- wurtzite CoO(0001) with 5.7 bridging OH per nm² (a model of native cobalt oxide), reaction O-H* + MoO2Br2 → O-MoO2Br* + HBr, supercell area of 1.40 nm²: r2SCAN+rVV10 (remark: other bonds change too) newly formed Mo-O bond length in the product 1.74 angstrom
- amorphous MoO3 with 4.1 OH per nm² (a model of molybdenum's native oxide), reaction O-H* + Mo(MeCp)(CO)2(NO) → O-Mo(CO)2(NO)* + MeCpH (Mo(MeCp)(CO)2(NO) = dicarbonyl(methylcyclopentadienyl)(nitrosyl)molybdenum), 1.46 nm² cell: r2SCAN+rVV10 (remark: a structure isn't fully relaxed; one patch of a glass that a learned potential made) newly formed Mo-O bond length in the product 2.08 angstrom